First-principles data

Within HSE06, B2PAs [P-4m2] (+0.75% biaxial strain in the (100) plane) is found to have a lowest ω_opt(Γ) (< 0 if imaginary) of 261.6 cm^-1.
Within PBEsol, PPdTi [P-62m, No. 189] is found to have a lowest ω_opt(Γ) (< 0 if imaginary) of 122.1 cm^-1, an e-ph resistivity at 300 K (I ∥ ab) of 131.3 μΩ cm, a c-axis electron-phonon resistivity at 300 K of 102.8 μΩ cm, an electron-phonon coupling constant λ of 0.732 and a mean free path of electrons at 300 K of 1.667 nm.
InZr2 [I4/mmm, No. 139] was studied in r2SCAN, where its lowest ω_opt(Γ) (< 0 if imaginary) equals 105.2 cm^-1, its e-ph resistivity at 300 K (I ∥ ab) equals 35.32 μΩ cm, its c-axis electron-phonon resistivity at 300 K equals 45.40 μΩ cm, its electron-phonon coupling constant λ equals 0.687 and its mean free path of electrons at 300 K equals 3.336 nm.
BI3 [P63/m] (at 2 GPa) was studied in r²SCAN+D3(BJ), where its lowest ω_opt(Γ) (< 0 if imaginary) equals 39.41 cm^-1.
CTiZr [P3m1, No. 156] was studied in HSE06, where its lowest ω_opt(Γ) (< 0 if imaginary) equals 219.1 cm^-1.
Within r2SCAN, CsRb3K2As2 [P3m1] (at 2 GPa) is found to have a lowest ω_opt(Γ) (< 0 if imaginary) of 40.05 cm^-1.
Within HSE06, Mo2TaTi [C2/m, No. 12] is found to have a lowest ω_opt(Γ) (< 0 if imaginary) of 126.6 cm^-1.
Within vdW-DF2, gamma′-AlNi3 (ε_[001] = +2%, uniaxial) is found to have a lowest ω_opt(Γ) (< 0 if imaginary) of 166.1 cm^-1.
Within MACE-MPA-0 (machine-learned potential), beta-cristobalite O2Si [I-42d, No. 122] (biaxial ε∥ = +3%, (110) plane) is found to have a lowest ω_opt(Γ) (< 0 if imaginary) of 88.62 cm^-1.
Within r2SCAN, GaNbZn2 [P4/mmm, No. 123] (ε_[100] = -1.5%, uniaxial) is found to have a lowest ω_opt(Γ) (< 0 if imaginary) of 148.2 cm^-1.
AgBrCl [P2_1/m, No. 11] (ε_[010] = +1%, uniaxial) was studied in HSE06+D3(BJ), where its lowest ω_opt(Γ) (< 0 if imaginary) equals 28.83 cm^-1.
Within r²SCAN+rVV10, PtSe6SnTi [P312, No. 149] (6 GPa) is found to have a lowest ω_opt(Γ) (< 0 if imaginary) of -77.41 cm^-1.
BaLa2Cu [P4mm] was studied in PBEsol, where its lowest ω_opt(Γ) (< 0 if imaginary) equals 47.09 cm^-1.
LuMo5 [P4/mmm, No. 123] (ε_[100] = -0.5%, uniaxial) was studied in PBEsol, where its lowest ω_opt(Γ) (< 0 if imaginary) equals 73.46 cm^-1.
Within HSE06, MoRhV6 [Cmmm, No. 65] is found to have a lowest ω_opt(Γ) (< 0 if imaginary) of 188.1 cm^-1.
BaO4Zn3 [Cmmm, No. 65] was studied in N12, where its lowest ω_opt(Γ) (< 0 if imaginary) equals -67.42 cm^-1.